Computed values

Formula; Space group; Case; Functional; Remark; Result
NiAl (CsCl prototype), Σ5 (310)[001] symmetric tilt GB, S on Al site; -; Al-site substitution at the site of greatest compression, GB area per solute 0.78 nm²; DFT (r2SCAN); not checked against measurements; ΔE_seg from a substitutional site in bulk NiAl (negative = attractive) -0.37 eV
WC; P-6m2; free-standing (0001) slab, 4.12 nm thick,, 29 atomic layers thick, W-terminated top and bottom, current in the [11-20] direction at 300 K; DFT (r2SCAN); not checked against measurements; "ballistic conductance per unit width 15.5 G₀/nm; ballistic conductance per unit area 0.292 ×10¹⁵ S/m²; specific ballistic conductance (G/A) divided by its bulk value 1.10; conductivity relative to bulk at the same constant relaxation time 1.08"
Cu2O; Pn-3m; P substituting for Cu (P_Cu); r2SCAN with HSE06 band edges; spin-orbit coupling matters here, and is left out; "ε(+1/+2) − Ev 0.36 eV; Ec − ε(+1/+2) 1.67 eV"
AlN(10-10) fully covered with Al–NH2 and N–H groups (one adsorbate per top-layer Al or N); -; "band of the Al-N stretch of NH2 bonded to Al (mixed with the motion of the slab's own bonds; one mode per cell) at the reacting site after the step N-H* + SiMe3(NMe2) → N-SiMe3* + HNMe2, 0.9 nm² surface cell"; rev-vdW-DF2; "not checked against measurements; the product may have lower forms"; surface-normal component of the infrared intensity per cell 19 km/mol
substitutional S on the Mo site at the (112)[1-10] symmetric tilt grain boundary of C11b MoSi2; -; segregant areal density 2.44 nm^-2; DFT (r2SCAN); -; "minimum S-Si distance 2.34 Å; minimum S-Mo distance 2.59 Å; extra boundary-normal displacement of the grains compared with the clean boundary (positive = expansion) 0.16 Å"
α-cristobalite SiO2(101) with a single-silanol density of 4.9 nm⁻²; -; "reaction O-SiH2I* + H → O-SiHI* + H2 (hydrogen abstraction by a radical; following O-H* + SiH2I2 → O-SiH2I* + HI; the grafted Si is bonded to one O of the surface), cell area 1.63 nm²"; HSE06-D3(BJ)//r2SCAN+rVV10 with a CCSD(T) cluster correction; not checked against measurements; "reaction energy with reactants and products at infinite separation -0.62 eV; ΔE (separated reactants → adsorbed products, before desorption) -0.72 eV; volatile by-product desorption energy 0.10 eV"
gaseous GaH3(thf)⁺; -; doublet, cation of: trihydrido(tetrahydrofuran)gallium; ωB97X-D3(BJ); -; maximum bond angle θ(H-Ga-O) 110 deg
Ag_6 cluster adsorbed on Ti(0001); -; minimum-energy configuration found, non-reacted with the surface; RPBE; "the same calculation in r2SCAN+rVV10 missed its lab check; a larger cell may hold a lower, longer shape; the slab's magnetism may be an artefact"; "per-atom dissociation energy of the supported cluster into isolated adatoms 0.06 eV; single-atom removal energy, referenced to an isolated adatom on the surface 0.11 eV; formation energy per metal atom (reference: bulk metal) -0.45 eV; E_bind per atom, free-atom reference (positive = stable) 2.47 eV; energy required to break up into separate 4- and 2-atom clusters on the surface 0.10 eV; energy required to break up into separate 3- and 3-atom clusters on the surface 0.03 eV"